Formula	Space group	Theory	Result
NpSr$_2$Cs$_3$Se$_6$	C2/m	r2SCAN+rVV10	minimum neptunium–selenium bond distance d$_{min}$ 2.78 Å; minimum strontium–selenium bond distance d$_{min}$ 3.11 Å; minimum cesium–selenium bond distance d$_{min}$ 3.53 Å
Bi$_4$PtRh$_3$	P2/m	DFT (r2SCAN)	imaginary part of the dielectric constant due to interband transitions at 3 eV 14; imaginary part of the dielectric constant due to interband transitions at 5 eV 7.0